Sr2PtRhN2 [Pmmm] by r2SCAN => N(E$_{F}$) with SOC 0.30 per eV per atom